DFT results

With rev-vdW-DF2, we obtain for CH$_2$C(C)CH$_2$ on Al-terminated NiAl(100) a minimum adsorbate–surface C–Al distance of 1.96 angstrom, a longest C-C bond length in the adsorbate of 1.46 angstrom and a d_C–H of the adsorbed species of 1.10 angstrom. Calculations on CH$_3$CCH adsorbed on the Al/Ru-terminated RuAl(110) surface with rev-vdW-DF2 yield a minimum adsorbate–surface C–Al distance of 2.10 angstrom, a minimum adsorbate–surface C–Ru distance of 2.16 angstrom, a d_C–H of the adsorbed species of 1.10 angstrom and a longest C-C bond length in the adsorbate of 1.52 angstrom. With rev-vdW-DF2, we obtain for CH$_3$C(CH$_2$)CH$_2$ on Al-terminated Ni$_2$Al$_3$(10$\bar{1}$1) a minimum adsorbate–surface C–Al distance of 2.04 angstrom and a longest C-C bond length in the adsorbate of 1.54 angstrom. Calculations on CH3CH adsorbed on Al/Cu-terminated θ-CuAl2(101) with rev-vdW-DF2 yield a minimum adsorbate–surface C–Al distance of 2.04 angstrom, a minimum adsorbate–surface C–Cu distance of 2.08 angstrom, a longest C–H bond in the adsorbed species of 1.12 angstrom and a C–C bond length in the adsorbate of 1.53 angstrom.